[LAK on r2SCAN geometries] amorphous Ga2O3, Ga atom (bonded to 5 O; 3.87 Å from the defect) at interstitial H (charge -1; as a hydroxyl; nearest metals Ga at 2.6 Å, Ga at 2.6 Å, Ga at 2.8 Å, Ga at 2.9 Å and Ga at 3.1 Å) (remark: such values missed their lab check; a learned potential made the glass; metals trap two of the electrons, and in HSE06 such forms are almost never as stable as charge +1; includes a lasting rearrangement of the glass): ⁷¹Ga NMR quadrupolar coupling parameter C_Q = 8.5 MHz
[LAK on r2SCAN geometries] amorphous mixed oxide of indium, gallium and zinc in the atomic proportions 5:1:3, Ga atom (bonded to 4 O; 3.18 Å from the defect) at an O vacancy holding one H (charge +1; as H on metal; the missing O was bonded to 1 Ga and 2 Zn; nearest metals Ga at 1.9 Å, Zn at 2.0 Å, Zn at 2.3 Å, In at 3.0 Å and Ga at 3.4 Å) (remark: such values missed their lab check; a learned potential made the glass): ⁷¹Ga NMR quadrupolar coupling parameter C_Q = -12.4 MHz
[LAK on r2SCAN geometries] amorphous mixed oxide of indium, gallium and zinc in the atomic proportions 2:1:1, Ga atom (bonded to 4 O; 3.01 Å from the defect) at interstitial H (charge -1; as H on metal; nearest metals Zn at 1.7 Å, Zn at 1.7 Å, In at 2.5 Å, Ga at 3.0 Å and Zn at 3.2 Å) (remark: such values missed their lab check; a learned potential made the glass; usually not the lowest form at this charge): ⁷¹Ga NMR quadrupolar coupling parameter C_Q = 24.8 MHz
[LAK on r2SCAN geometries] amorphous phase of InGaZnO4 (3 K/ps quench), Ga atom (bonded to 4 O; 2.85 Å from the defect) at an O vacancy holding two H (charge 0; as two H on metals; the missing O was bonded to 2 In and 1 Zn; nearest metals In at 2.0 Å, In at 2.1 Å, Zn at 2.2 Å, Ga at 2.9 Å and Zn at 3.3 Å) (remark: such values missed their lab check; a learned potential made the glass): ⁷¹Ga NMR quadrupolar coupling parameter C_Q = 23.3 MHz
[HSE06 on r2SCAN geometries] amorphous mixed oxide of indium, gallium and zinc in the atomic proportions 1:3:2, Ga atom (bonded to 4 O; 3.62 Å from the defect) at an O vacancy (charge +2; the missing O was bonded to 2 In and 1 Ga; nearest metals Ga at 2.0 Å, Ga at 2.4 Å, In at 2.4 Å, In at 3.0 Å and Ga at 3.0 Å) (remark: such values missed their lab check; a learned potential made the glass; includes a lasting rearrangement of the glass): ⁷¹Ga NMR quadrupolar coupling parameter C_Q = -13.6 MHz
[LAK on r2SCAN geometries] amorphous mixed oxide of indium, gallium and zinc in the atomic proportions 3:1:1, Ga atom (neighbours O at 1.87, 1.90, 1.92 and 2.02 Å; H at 1.67 Å; nearest metal Zn at 2.92 Å; 1.68 Å from the defect) at an O vacancy holding one H (charge +1; as H on metal; the missing O was bonded to 3 In and 1 Ga; nearest metals Ga at 1.7 Å, In at 2.3 Å, In at 2.6 Å, In at 2.7 Å and In at 3.3 Å) (remark: such values missed their lab check; a learned potential made the glass): ⁷¹Ga NMR quadrupolar coupling parameter C_Q = 6.8 MHz, electric field gradient asymmetry parameter = 0.50
[HSE06 on r2SCAN geometries] amorphous In-Ga mixed oxide with a molar In-to-Ga ratio of 2:1, Ga atom (bonded to 4 O; 2.60 Å from the defect) at an O vacancy holding one H (charge +1; as H on metal; the missing O was bonded to 2 In and 1 Ga; nearest metals In at 1.9 Å, In at 2.1 Å, Ga at 2.6 Å, Ga at 3.1 Å and Ga at 3.3 Å) (remark: such values missed their lab check; a learned potential made the glass): ⁷¹Ga NMR quadrupolar coupling parameter C_Q = -20.1 MHz
[HSE06 on r2SCAN geometries] amorphous In-Ga-Zn oxide (In:Ga:Zn = 1:2:1), Ga atom (bonded to 5 O at 1.90 to 2.01 Å), defect-free, quenched sample 1 (remark: such values missed their lab check; a learned potential made the glass): ⁷¹Ga NMR quadrupolar coupling parameter C_Q = 14.6 MHz
[LAK on r2SCAN geometries] amorphous In-Ga-Zn oxide (In:Ga:Zn = 3:1:2), Ga atom (neighbours O at 1.82, 1.85 and 1.88 Å; H at 1.59 Å; nearest metal Ga at 2.93 Å; 1.59 Å from the defect) at an O vacancy holding one H (charge +1; as H on metal; the missing O was bonded to 1 In, 1 Ga and 2 Zn; nearest metals Ga at 1.7 Å, In at 2.2 Å, Zn at 2.9 Å, Zn at 3.0 Å and Zn at 3.0 Å) (remark: such values missed their lab check; a learned potential made the glass; includes a lasting rearrangement of the glass): ⁷¹Ga NMR quadrupolar coupling parameter C_Q = 14.0 MHz, electric field gradient asymmetry parameter = 0.39
[LAK on r2SCAN geometries] amorphous In-Ga oxide (In:Ga = 1:1), Ga atom (bonded to 4 O; 3.30 Å from the defect) at an O vacancy (charge 0; the missing O was bonded to 3 Ga; nearest metals Ga at 1.5 Å, Ga at 1.7 Å, Ga at 2.5 Å, In at 3.0 Å and Ga at 3.3 Å) (remark: such values missed their lab check; a learned potential made the glass): ⁷¹Ga NMR quadrupolar coupling parameter C_Q = 12.9 MHz
[HSE06 on r2SCAN geometries] amorphous Ga-Zn mixed oxide with a molar Ga-to-Zn ratio of 2:1, Ga atom (bonded to 4 O at 1.83 to 1.92 Å) (the lower in coupling of 2 such), pristine, quenched model 1 (remark: such values missed their lab check; a learned potential made the glass): ⁷¹Ga NMR quadrupolar coupling parameter C_Q = 14.8 MHz
[LAK on r2SCAN geometries] amorphous mixed oxide of indium, gallium and zinc in the atomic proportions 2:2:1, Ga atom (bonded to 4 O at 1.80 to 1.89 Å), pristine, quenched model 7 (remark: such values missed their lab check; a learned potential made the glass): ⁷¹Ga NMR quadrupolar coupling parameter C_Q = -14.7 MHz
[LAK on r2SCAN geometries] amorphous In-Ga-Zn oxide (In:Ga:Zn = 5:1:6), Ga atom (bonded to 5 O; to 4 O without the defect; 2.53 Å from the defect) at interstitial H (charge -1; as a hydroxyl; nearest metals Zn at 2.4 Å, Ga at 2.5 Å, Zn at 2.6 Å, In at 2.8 Å and In at 3.0 Å) (remark: such values missed their lab check; a learned potential made the glass; it may ionize in a larger cell; metals trap two of the electrons, and in HSE06 such forms are almost never as stable as charge +1): ⁷¹Ga NMR quadrupolar coupling parameter C_Q = 18.5 MHz
[r²SCAN] amorphous In-Ga-Zn oxide (In:Ga:Zn = 1:1:2), Ga atom (bonded to 4 O; 2.47 Å from the defect) at interstitial H (charge +1; as a hydroxyl; nearest metals Zn at 2.2 Å, Zn at 2.4 Å, Zn at 2.5 Å, Ga at 2.5 Å and In at 2.7 Å) (remark: such values missed their lab check; a learned potential made the glass; the sign means little, as η is near 1): ⁷¹Ga NMR quadrupolar coupling parameter C_Q = -4.6 MHz, electric field gradient asymmetry parameter = 0.98
[LAK on r2SCAN geometries] amorphous In-Ga-Zn oxide (In:Ga:Zn = 1:4:1), Ga atom (bonded to 4 O; 3.77 Å from the defect) (the lower in coupling of 2 such) at an O vacancy holding one H (charge -1; as H on metal; the missing O was bonded to 1 In and 2 Ga; nearest metals Ga at 1.4 Å, In at 1.9 Å, Ga at 2.1 Å, In at 3.4 Å and Ga at 3.5 Å) (remark: such values missed their lab check; a learned potential made the glass; metals trap two of the electrons, and in HSE06 such forms are almost never as stable as charge +1): ⁷¹Ga NMR quadrupolar coupling parameter C_Q = 25.4 MHz
[HSE06 on r2SCAN geometries] amorphous In-Ga mixed oxide with a molar In-to-Ga ratio of 1:5, Ga atom (bonded to 5 O at 1.90 to 1.98 Å), pristine, quenched model 1 (remark: such values missed their lab check; a learned potential made the glass): ⁷¹Ga NMR quadrupolar coupling parameter C_Q = 13.9 MHz
[HSE06 on r2SCAN geometries] amorphous Ga-Zn mixed oxide with a molar Ga-to-Zn ratio of 5:1, Ga atom (bonded to 4 O at 1.81 to 1.89 Å), pristine, quenched model 1 (remark: such values missed their lab check; a learned potential made the glass): ⁷¹Ga NMR quadrupolar coupling parameter C_Q = 23.4 MHz
[LAK on r2SCAN geometries] amorphous In-Ga mixed oxide with a molar In-to-Ga ratio of 1:2, Ga atom (bonded to 4 O; to 5 O without the defect; 3.72 Å from the defect) at an O vacancy (charge 0; the missing O was bonded to 2 In and 2 Ga; nearest metals Ga at 1.8 Å, In at 1.8 Å, Ga at 2.2 Å, In at 2.8 Å and Ga at 3.5 Å) (remark: such values missed their lab check; a learned potential made the glass; includes a lasting rearrangement of the glass): ⁷¹Ga NMR quadrupolar coupling parameter C_Q = 16.7 MHz
[r²SCAN] amorphous In-Ga-Zn oxide (In:Ga:Zn = 2:1:3), Ga atom (bonded to 4 O; 3.54 Å from the defect) at an O vacancy holding one H (charge +1; as H on metal; the missing O was bonded to 2 In, 1 Ga and 1 Zn; nearest metals In at 2.1 Å, In at 2.3 Å, Ga at 2.3 Å, Zn at 3.0 Å and Zn at 3.4 Å) (remark: such values missed their lab check; a learned potential made the glass; the sign means little, as η is near 1): ⁷¹Ga NMR quadrupolar coupling parameter C_Q = 13.6 MHz, electric field gradient asymmetry parameter = 0.93
[HSE06 on r2SCAN geometries] amorphous In-Ga mixed oxide with a molar In-to-Ga ratio of 3:1, Ga atom (bonded to 5 O; 3.90 Å from the defect) at an O vacancy (charge +2; the missing O was bonded to 3 In; nearest metals In at 2.3 Å, In at 2.4 Å, In at 2.5 Å, In at 2.8 Å and Ga at 3.7 Å) (remark: such values missed their lab check; a learned potential made the glass; the sign means little, as η is near 1): ⁷¹Ga NMR quadrupolar coupling parameter C_Q = 28.4 MHz
[LAK on r2SCAN geometries] amorphous In-Ga-Zn oxide (In:Ga:Zn = 1:1:4), Ga atom (bonded to 4 O; 3.75 Å from the defect) at an O vacancy (charge 0; the missing O was bonded to 1 In, 1 Ga and 1 Zn; nearest metals In at 1.9 Å, Zn at 2.0 Å, Ga at 2.0 Å, Zn at 3.2 Å and Zn at 3.3 Å) (remark: such values missed their lab check; a learned potential made the glass; it may ionize in a larger cell): ⁷¹Ga NMR quadrupolar coupling parameter C_Q = -14.6 MHz